Calculated properties

a search for surface states (r2SCAN+rVV10) gives AlGeO3 (P-31m) a theoretical part of the gap that surface states fill of 4.13 eV. a search for surface states (r2SCAN) predicts that Al₂Ca₃P₄ (C2/c) (face: (1 0 -1), atoms: as cut) has a theoretical part of the gap that surface states fill of 0.57 eV, a theoretical reach of filled surface states into the gap of 0.00 eV and a theoretical reach of empty surface states into the gap of 0.57 eV. a search for surface states (r2SCAN+rVV10) gives InSbTe (Pnma) (face: (1 0 1)) a theoretical part of the gap that surface states fill of 0.25 eV, a theoretical reach of filled surface states into the gap of 0.11 eV and a theoretical reach of empty surface states into the gap of 0.13 eV. a search for surface states (r2SCAN) predicts that AuPO₄ (C2/c) (face: (1 1 -1), atoms: as cut) has a theoretical part of the gap that surface states fill of 2.03 eV, a theoretical reach of filled surface states into the gap of 0.83 eV and a theoretical reach of empty surface states into the gap of 1.20 eV. a search for surface states (r2SCAN) predicts that ZnAg₃F₆ (P2₁/c) (face: (0 1 0)) (remark: may differ on a face or cut of like energy) has a theoretical part of the gap that surface states fill of 0.17 eV, a theoretical reach of filled surface states into the gap of 0.13 eV and a theoretical reach of empty surface states into the gap of 0.04 eV. a search for surface states (r2SCAN) predicts that GaLa₂N₃ (C2/c) (face: (1 0 -1)) has a theoretical part of the gap that surface states fill of 0.07 eV, a theoretical reach of filled surface states into the gap of 0.00 eV and a theoretical reach of empty surface states into the gap of 0.07 eV. a search for surface states (r2SCAN+rVV10) gives InZn₂AgTe₄ (I-4) a theoretical part of the gap that surface states fill of 0.00 eV, a theoretical reach of filled surface states into the gap of 0.00 eV and a theoretical reach of empty surface states into the gap of 0.00 eV. a search for surface states (r2SCAN) predicts that Ti₄As₂O₁₁ (C2/c) (face: (0 0 1)) (remark: may differ on a face or cut of like energy) has a theoretical part of the gap that surface states fill of 0.00 eV, a theoretical reach of filled surface states into the gap of 0.00 eV and a theoretical reach of empty surface states into the gap of 0.00 eV. a search for surface states (r2SCAN) predicts that SnBe₂GeP₄ (I-4) (face: (1 0 0)) (remark: may differ on a face or cut of like energy) has a theoretical part of the gap that surface states fill of 0.00 eV, a theoretical reach of filled surface states into the gap of 0.00 eV and a theoretical reach of empty surface states into the gap of 0.00 eV. a search for surface states (r2SCAN) gives calcite-type GaBO₃ (face: (1 0 4), atoms: as cut) a theoretical part of the gap that surface states fill of 1.67 eV, a theoretical reach of filled surface states into the gap of 0.56 eV and a theoretical reach of empty surface states into the gap of 1.12 eV. a search for surface states (r2SCAN) predicts that zincblende MgTe (face: (1 1 0), atoms: as cut) has a theoretical part of the gap that surface states fill of 0.63 eV, a theoretical reach of filled surface states into the gap of 0.12 eV and a theoretical reach of empty surface states into the gap of 0.52 eV. a search for surface states (r2SCAN) predicts that V₂CaO₆ (C2/m) (face: (2 0 -1), atoms: as cut) has a theoretical part of the gap that surface states fill of 0.52 eV, a theoretical reach of filled surface states into the gap of 0.52 eV and a theoretical reach of empty surface states into the gap of 0.00 eV.